First-principles data

crystal & space group & system & theory & remark & substitution energy [eV] \\
\hline
rhodium indium sulfide (RhIn2S4) & Imma & S-site Cl (next to 3 In and 1 Rh), 1/16 substitution & MS-PBEl & doubtful: it includes the strain energy of another functional's geometry & -0.17 \\
Th5Pb4 & P63/mcm & Sn substituting for Pb (8-fold site), 1 in 16 & SevenNet-l3i5 (machine-learned potential) & - & -0.62 \\